Within mBEEF, trigonal WTiS<sub>2</sub>Se<sub>2</sub> [P3m1] is found to have an electronic density of states near the Fermi level (within about 0.2 eV) of 0.255 states/eV per atom.
Within DFT-PBEsol, RbUF6 [R-3] is found to have an elastic constant C<sub>44</sub> of 3.86 GPa, a maximum site-projected spin moment of 0.838 μB, a ν<sub>VRH</sub> of 0.250, a longitudinal sound speed in the polycrystalline material of 1.966 km/s, a polycrystalline transverse sound velocity of 1.136 km/s and a Θ<sub>D</sub> (elastic) of 143.2 K.
SeO2 [Pmc21] was studied in rev-vdW-DF2 (remark: doubtful: it relaxed to a cell whose proportions differ from the given one's by over 8%), where its median of the optical transition energies equals 6.246 eV.
Within DFT (r2SCAN), rhombohedral Nb<sub>5</sub>CN<sub>4</sub> [R-3m] (at 20 GPa) is found to have a calculated energy gap of 0.00 eV.
Within PET-MAD-S 1.6 (machine-learned potential), tetragonal LiNbIrAl [P-42m] ((100) biaxial strain, ε = -0.8%) is found to have a mean atomic volume of 14.6 Å^3/atom.
tetragonal barium lithium orthosilicate [I-42m] was studied in HLE16, where its average ε<sub>∞</sub> equals 2.727, its direction-averaged n(0) equals 1.651 and its birefringence (n<sub>e</sub> − n<sub>o</sub>) equals 0.020.
rhombohedral CdIrF<sub>6</sub> [R-3] (in the unit cell of HgIrF<sub>6</sub>) was studied in DFT (r2SCAN), where its magnetization M equals 0.12 μB per atom.
Re3FePdNi3 [P4mm] was studied in DFT-PBEsol, where its mean atomic volume equals 12.6 Å^3/atom.
Ce2STeH2 [P-3m1] was studied in DFT-PBEsol (remark: doubtful), where its electronic density of states near the Fermi level (within about 0.2 eV) equals 2.539 states/eV per atom.
Within DFT (r2SCAN), orthorhombic Hf<sub>4</sub>ZrSnN<sub>8</sub> [Amm2] (+2.4% axial strain along [010] at fixed cross-section) is found to have a calculated energy gap of 0.57 eV.
Within DFT (r2SCAN), monoclinic Rb<sub>2</sub>Na<sub>2</sub>Pb<sub>4</sub>SbAs<sub>3</sub> [Cm] ((001) biaxial strain, ε = -1%) is found to have a hole eff. mass (directional harmonic avg.) of 0.410 mₑ, an elastic strain energy of 0.988 meV per atom and a mean biaxial stress (tension positive) of -0.483 GPa.
Within DD-RSH-CAM, post-aragonite CaCO3 [Pmmn] (at 6 GPa) is found to have a calculated lowest direct bandgap of 8.797 eV.
Within PET-OMat-S (machine-learned potential), Nb2WCo4Cu [Pmmm] is found to have a lowest Γ-point phonon frequency excluding acoustic modes (imaginary reported as negative) of 95.07 cm-1.
Within PET-OMat-S (machine-learned potential), Ti3Rh6Fe2Ni [C2/m] is found to have a bulk modulus K of 147 GPa.
rhombohedral Co<sub>3</sub>Sn<sub>4</sub> [R-3m] (in the unit cell of Rh<sub>3</sub>Sn<sub>4</sub>) was studied in DFT (r2SCAN), where its electronic density of states near the Fermi level (within about 0.2 eV) equals 0.401 states/eV per atom, its DOS spin polarization near E<sub>F</sub> equals 11.26 % and its maximum site-projected spin moment equals 1.526 μB.
ZrAgGe [I4/mmm] was studied in DFT (r2SCAN), where its mean atomic volume equals 18.5 Å^3/atom.